Simulation summary

| Formula | Symmetry | System | Theory | Remark | Result |
|---|---|---|---|---|---|
| L12 PtNi3(111) slab | Pm-3m, cubic | 6.2 Å film | DFT-PBEsol | - | density of states within about 0.2 eV of the Fermi level 1.844 states/eV per atom; spin polarisation near the Fermi level -70.53 %; largest spin moment on one atom 0.791 μB; magnetocrystalline anisotropy (positive for an easy axis) 0.213 meV/atom; magnetocrystalline anisotropy per area of the film (positive for an easy axis) 1.823 mJ/m²; orbital moment of the most magnetic element 0.034 μB |
| MnFe2Ni2(110) slab | P4/mmm, tetragonal | 5.2 Å film | DFT-r2SCAN | - | density of states within about 0.2 eV of the Fermi level 0.738 states/eV per atom; spin polarisation near the Fermi level -54.82 %; largest spin moment on one atom 4.180 μB |
| VMoSi(10-10) slab | P-62m, hexagonal | 17.2 Å film | DFT-r2SCAN | - | density of states within about 0.2 eV of the Fermi level 0.608 states/eV per atom |
| AgAuTe | C2/m, monoclinic | - | DFT-r2SCAN | doubtful: it relaxed to a cell whose proportions differ from the given one's by over 8% | density of states within about 0.2 eV of the Fermi level 0.105 states/eV per atom; shear modulus (Hill average) 11.69 GPa; Young's modulus (Hill average) 31.21 GPa; Poisson's ratio (Hill average) 0.335; longitudinal speed of sound in a polycrystal 2.236 km/s; transverse speed of sound in a polycrystal 1.115 km/s |
| TaPd3 | Pmmn | - | DFT (LDA) | - | density of states within about 0.2 eV of the Fermi level 0.531 states/eV per atom |
| La3RhSe2 | - | (001)-oriented film, about 9 Å thick (on the ordered crystal's own axes), with S for the outermost Se | DFT (LDA) | - | density of states within about 0.2 eV of the Fermi level 0.701 states/eV per atom |
| Pd3Ge4(11-20) slab | R-3m, rhombohedral | 5.9 Å film | DFT-PBEsol | - | density of states within about 0.2 eV of the Fermi level 0.415 states/eV per atom |
| Ti2Sn(001) slab | I4/mmm, tetragonal | 13.5 Å film | DFT-PBEsol | - | density of states within about 0.2 eV of the Fermi level 1.889 states/eV per atom |
| Pd2Au3In2 | - | (100)-oriented film, about 9 Å thick (on the ordered crystal's own axes), with Cu for the outermost Pd | DFT-PBEsol | doubtful | density of states within about 0.2 eV of the Fermi level 0.476 states/eV per atom |
| SrAg3Ga2(110) slab | C2/m, monoclinic | 12.4 Å film | r2SCAN+D4 | - | density of states within about 0.2 eV of the Fermi level 0.476 states/eV per atom |
| Gd2AgZn(110) slab | P4/mmm, tetragonal | 10.1 Å film | HISS | - | density of states within about 0.2 eV of the Fermi level 0.666 states/eV per atom; spin polarisation near the Fermi level 24.48 %; largest spin moment on one atom 7.377 μB |
| ZrTi4Co | P4/mmm | (110) surface, 6.3 Å film | DFT-r2SCAN | - | density of states within about 0.2 eV of the Fermi level 1.010 states/eV per atom; spin polarisation near the Fermi level 8.97 %; largest spin moment on one atom 1.306 μB |
| TiMo2(10-11) slab | P-3m1, trigonal | 8.9 Å film | DFT (LDA) | - | density of states within about 0.2 eV of the Fermi level 1.274 states/eV per atom |
| Mg4Zn3 | P63/m | (0001) surface, 6.9 Å film | DFT-PBEsol | - | density of states within about 0.2 eV of the Fermi level 0.393 states/eV per atom |
| ZrTaSi(100) slab | P4/nmm, tetragonal | 7.6 Å film | HISS | - | density of states within about 0.2 eV of the Fermi level 0.610 states/eV per atom |
| Ba2PtAs2(010) slab | C2/m, monoclinic | 8.5 Å film | vdW-DF3-opt1 | - | density of states within about 0.2 eV of the Fermi level 0.537 states/eV per atom |
| CrRu5Al4(110) slab | P4/mmm, tetragonal | 8.4 Å film | DFT-r2SCAN | - | density of states within about 0.2 eV of the Fermi level 0.801 states/eV per atom; spin polarisation near the Fermi level 18.69 %; largest spin moment on one atom 2.765 μB |
| HfTiMnRh | P4mm | - | DFT-r2SCAN | - | density of states within about 0.2 eV of the Fermi level 0.226 states/eV per atom; mean Fermi velocity 3.951 10⁵ m/s |
| FeNi2(110) slab | I4/mmm, tetragonal | 7.0 Å film | r2SCAN+rVV10 | - | density of states within about 0.2 eV of the Fermi level 0.872 states/eV per atom; spin polarisation near the Fermi level -67.21 %; largest spin moment on one atom 3.221 μB |
| Ca3Pd2Sn3(010) slab | C2/m, monoclinic | 4.6 Å film | AM05 | doubtful | density of states within about 0.2 eV of the Fermi level 0.393 states/eV per atom |
| Sc3RhAl3Sn2 | - | (10-10) film, about 12 Å thick (on the ordered crystal's own axes), with Zr for the outermost Sc | DFT-HSE06 | doubtful | density of states within about 0.2 eV of the Fermi level 0.222 states/eV per atom |
| Rh3Ni4 | I4/mmm | (001) surface, 12.2 Å film | DFT-r2SCAN | - | density of states within about 0.2 eV of the Fermi level 1.028 states/eV per atom; spin polarisation near the Fermi level -60.37 %; largest spin moment on one atom 1.058 μB |
| IrPdSi2(010) slab | P2_1/m, monoclinic | 10.5 Å film | DFT-HSE06 | - | density of states within about 0.2 eV of the Fermi level 0.241 states/eV per atom |
| V4Pd5 | I4/mmm, tetragonal | - | r2SCAN+SOC | - | density of states within about 0.2 eV of the Fermi level 1.081 states/eV per atom |